DFT results

Task: estimate the rev-vdW-DF2 result for the reaction Ni(CH3CH(CH2)CH3)Cl* + H* → NiCl* + CH3CH(CH3)CH3* on Al/Ni-terminated NiAl(110).
Answer: stretched Ni-C bond length in the TS geometry (bond breaking) 2.04 Å, d(C–H) at the transition state for the incipient bond 1.60 Å, imaginary frequency of the transition state (magnitude, rigid slab) 467 1/cm, transition-state net Bader charge of the adsorbate -0.77 e and zero-point energy correction to the forward activation energy 0.03 eV